Computed values

formula, symmetry, functional, ΔHf [eV/atom]
CoGaSc4, "C2/c, No. 15", DFT-r2SCAN, -0.31
GaMgY2, "P4/mmm, No. 123", DFT-r2SCAN, -0.40
ordered Mg0.75Zn0.25Pt3, "P4/mmm, No. 123", DFT-r2SCAN, -0.56
Sc5Ga, Cmmm, DFT-r2SCAN, -0.19
In2LaSe4Y, "P2/m, No. 10", r2SCAN+rVV10, -1.51
CuLa2Si3, "Fmmm, No. 69", DFT-r2SCAN, -0.81
La3P4Sr, "P2/c, No. 13", r2SCAN+rVV10, -1.58
CI5La3, "P-1, No. 2", r2SCAN+rVV10, -1.53